* AgSc(SeO₄)₂ (C2/m): DFT (r2SCAN) Vzz(Ag) -6.58 ×10²¹ V/m², EFG asymmetry parameter η at the Ag site 0.51, Vzz(Sc) -1.67 ×10²¹ V/m², EFG asymmetry parameter η at the Sc site 0.84, absolute value of eQV_zz/h at the scandium nucleus 8.86 MHz, highest NQR transition frequency for Sc 1.76 MHz
* C₈H₈EuNO₉ (P-1): r²SCAN+rVV10 Vzz(N) 4.29 ×10²¹ V/m², EFG asymmetry parameter η at the N site 0.20, absolute value of eQV_zz/h at the nitrogen nucleus 2.12 MHz, highest NQR transition frequency for N 1.70 MHz
* VPO4 (Pnma): r²SCAN+U Vzz(V) 9.51 ×10²¹ V/m², EFG asymmetry parameter η at the V site 0.35, absolute value of eQV_zz/h at the vanadium nucleus 12.0 MHz, highest NQR transition frequency for V 2.53 MHz, Vzz(P) 0.98 ×10²¹ V/m², EFG asymmetry parameter η at the P site 0.43
* Ca₂InRh₃O₈ (R3m): DFT (r2SCAN) Vzz(In) 7.21 ×10²¹ V/m², EFG asymmetry parameter η at the In site 0.00, absolute value of eQV_zz/h at the indium nucleus 135 MHz, highest NQR transition frequency for In 22.4 MHz, Vzz(Rh) 8.54 ×10²¹ V/m², EFG asymmetry parameter η at the Rh site 0.32
* BaGeB₂S₆ (P1): DFT (r2SCAN) Vzz(Ba) 3.00 ×10²¹ V/m², EFG asymmetry parameter η at the Ba site 0.52, absolute value of eQV_zz/h at the barium nucleus 17.1 MHz, highest NQR transition frequency for Ba 8.92 MHz, Vzz(Ge) -2.70 ×10²¹ V/m², EFG asymmetry parameter η at the Ge site 0.92
* Tl3Sc3US8 (R-3m): r²SCAN+rVV10 Vzz(Tl) -8.47 ×10²¹ V/m², EFG asymmetry parameter η at the Tl site 0.07, Vzz(Sc) 0.55 ×10²¹ V/m², EFG asymmetry parameter η at the Sc site 0.65, absolute value of eQV_zz/h at the scandium nucleus 2.92 MHz, highest NQR transition frequency for Sc 0.599 MHz
* C₁₀H₁₆Cl₂Si₂ (P2₁/c): r²SCAN+rVV10 Vzz(Si) 8.11 ×10²¹ V/m², EFG asymmetry parameter η at the Si site 0.21, Vzz(Cl) 17.4 ×10²¹ V/m², EFG asymmetry parameter η at the Cl site 0.02, absolute value of eQV_zz/h at the chlorine nucleus 34.4 MHz, highest NQR transition frequency for Cl 17.2 MHz
* Li₂TlVSe₄ (I-42m): r²SCAN+rVV10 Vzz(V) -1.79 ×10²¹ V/m², EFG asymmetry parameter η at the V site 0.00, absolute value of eQV_zz/h at the vanadium nucleus 2.26 MHz, highest NQR transition frequency for V 0.483 MHz, Vzz(Se) -4.23 ×10²¹ V/m², EFG asymmetry parameter η at the Se site 0.33
* HfPtGa₅ (P4/mmm): DFT (r2SCAN) Vzz(Hf) -6.68 ×10²¹ V/m², EFG asymmetry parameter η at the Hf site 0.00, absolute value of eQV_zz/h at the hafnium nucleus 544 MHz, highest NQR transition frequency for Hf 117 MHz
* Ba₂Sb₂S₅ (Ima2): r²SCAN+rVV10 Vzz(Ba) -8.03 ×10²¹ V/m², EFG asymmetry parameter η at the Ba site 0.55, absolute value of eQV_zz/h at the barium nucleus 45.8 MHz, highest NQR transition frequency for Ba 24.0 MHz
* LaGeSb (Cmcm): r²SCAN+rVV10 Vzz(La) -3.86 ×10²¹ V/m², EFG asymmetry parameter η at the La site 0.51, absolute value of eQV_zz/h at the lanthanum nucleus 19.2 MHz, highest NQR transition frequency for La 4.01 MHz, Vzz(Ge) -9.98 ×10²¹ V/m², EFG asymmetry parameter η at the Ge site 0.18
* Tb₃Co₂Ge₄ (C2/m): DFT (r2SCAN) Vzz(Co) 4.78 ×10²¹ V/m², EFG asymmetry parameter η at the Co site 0.86, absolute value of eQV_zz/h at the cobalt nucleus 48.6 MHz, highest NQR transition frequency for Co 9.58 MHz